[PBEsol ΔSCF on HSE06 geometries] (001)Si/SiO2 structure (model no. 3), O atom (bonded to 2 Si at 1.60 Å with an angle of 156°; 3.2 Å from the defect's centre; 4.6 Å into the amorphous SiO2 from the other interface) at an O dangling bond (backed by one Si) with Cl in place of the O (charge 0; 5.5 Å into the amorphous SiO2 from the interface) in a stack (remark: atoms' shifts narrowly missed their lab check; one small model of the interface): core-level O 1s binding-energy shift (relative to the mean line inside the amorphous SiO2 without the defect) = -0.12 eV, initial-state part of the O 1s shift (relative to the mean line inside the amorphous SiO2 without the defect) = -0.08 eV, final-state (screening) part of the O 1s shift (relative to the mean line inside the amorphous SiO2 without the defect) = -0.04 eV
[LAK ΔSCF on r2SCAN geometries] a-InGaZnO4 at a low density of 5.24 g/cm³, O atom (of a hydroxyl; neighbours Zn at 2.03 Å (which has 4 O), Zn at 2.12 Å (5 O), In at 2.37 Å (5 O); H at 0.968 Å; 0.97 Å from the defect) at interstitial H (charge -1; as a hydroxyl; nearest metals Zn at 2.5 Å, Zn at 2.6 Å, In at 2.8 Å, Ga at 2.9 Å and Zn at 3.1 Å) (remark: a learned potential made the glass; the structure isn't a minimum in HSE06; metals trap two of the electrons, and in HSE06 such forms are almost never as stable as charge +1; without the cell's charged background, about 0.2 eV higher per unit of positive charge): core-level O 1s binding-energy shift (relative to its element's mean in the defect-free film) = 1.71 eV